Computed values

Crystal	Space group	System	Theory	Surface energy of the lowest termination of (110) [J/m²]
Se4Ta	P4/mcc, tetragonal	face: (1 1 0)	r2SCAN+rVV10	0.23